According to r2SCAN meta-GGA, Ag substituting for Mo at the (112)[1-10] symmetric tilt grain boundary in C11b MoSi2 (1.22 solute atoms per nm²) (remark: not checked against measurements) has a segregation energy relative to the equivalent site in bulk MoSi$_{2}$ (negative if bound), most stable site of -0.90 eV.